compound & system & method & remark & specific surface energy (mean of both faces, relative to the crystal and free H2O at 0 K) [J m⁻²] & integral adsorption energy per H$_{2}$O, starting from the uncovered film (negative for exothermic uptake) [eV] \\
\hline
substrate-free HfO$_{2}$ film 8 cation layers thick, cut parallel to the (110) plane of the monoclinic P21/c crystal & 5 H$_{2}$O adsorbed on each surface per 38 Å² cell & r2SCAN on r2SCAN+rVV10 geometries & the same calculation in r2SCAN+rVV10 missed its lab check & -0.86 & -1.192 \\